| crystal | system | functional | remark | result |
|---|---|---|---|---|
| orthorhombic Pca2_1 Hf0.5Zr0.5O2 with Al and Gd on 3.12% and 3.12% of the cation sites and compensating V_O on 1.56% of the O sites | zero external stress, one Hf15Zr15AlGdO63 SQS supercell, one domain, index 1 for the long axis and 3 for the polar axis, pointing along P relative to fluorite | r2SCAN+rVV10 | not checked against measurements | elastic constant C44 83 GPa; elastic constant C55 78 GPa; elastic constant C66 116 GPa |
| wet acid-etch step hydrolysing the Hf-O bond of Hf(OSiH3)2(OH)-OSiH3, a cluster model of Hf silicate, with H3O⁺ in water | hydrolysis reaction, 3 additional explicit waters, etchant concentration 1 mol/L | r2SCAN-D4/SMD//B3LYP-D4 | this method missed its lab check; includes the metal's uptake of water; the metal may hold too few waters; forms with a further bridge, which can be much lower, were left out | reactant-complex free energy at 25 °C, referenced to the free reactants -59.8 kJ mol⁻¹; ΔG‡ (Hf–O cleavage, 25 °C, vs. separated reactants) 0.0 kJ mol⁻¹; ΔG_PC relative to isolated reactants (T = 25 °C) -23.6 kJ mol⁻¹ |